DFT results

TiPdCuGa in F-43m | PBEsol | enthalpy of formation -0.49 eV per atom